We ran PBEsol on HSE06 geometries on the model's 8 In atoms bonded to six O in the amorphous InGaZnO4 in a stack of amorphous Al2O3 on amorphous InGaZnO4 (remark: atoms' shifts narrowly missed their lab check; one small model of the interface) and found that its avg. initial-state In 3d CLS vs. mean BE in the a-InGaZnO4 interior is -0.14 eV, its lower end of the range of initial-state In 3d binding energy shifts from the average line inside the amorphous InGaZnO4 is -0.43 eV and its maximum In 3d binding-energy shift in the initial-state approximation, referenced to the mean in the amorphous InGaZnO4 interior is 0.22 eV.

We ran PBEsol on HSE06 geometries on the model's 40 In atoms bonded to four P in the InP in a stack of Al2O3/In-terminated InP(001) (remark: atoms' shifts narrowly missed their lab check; one small model of the interface) and found that its mean initial-state In 3d BE shift vs. the mean line inside the InP is 0.00 eV, its lowest value of the initial-state In 3d core-level shift (CLS) with the mean line inside the InP set to zero is -0.12 eV and its max ΔBE(In 3d), initial state only, vs. the mean line inside the InP is 0.09 eV.

When the model's 2 In atoms bonded to five O in the bixbyite In2O3 in a stack of a-Al2O3/bixbyite In2O3(001) is calculated with PBEsol on HSE06 geometries (remark: atoms' shifts narrowly missed their lab check; one small model of the interface), the mean initial-state In 3d binding-energy shift (relative to the mean line inside the bixbyite In2O3) is 0.25 eV, the lowest initial-state In 3d binding-energy shift (relative to the mean line inside the bixbyite In2O3) is 0.22 eV and the highest initial-state In 3d binding-energy shift (relative to the mean line inside the bixbyite In2O3) is 0.27 eV.

When the model's 32 In atoms bonded to four As in the InAs in a stack of Al2O3 on In-terminated InAs(001) is calculated with PBEsol on HSE06 geometries (remark: atoms' shifts narrowly missed their lab check; one small model of the interface), the mean initial-state In 3d BE shift vs. the mean line inside the InAs is 0.00 eV, the lowest value of the initial-state In 3d core-level shift (CLS) with the mean line inside the InAs set to zero is -0.10 eV and the max ΔBE(In 3d), initial state only, vs. the mean line inside the InAs is 0.14 eV.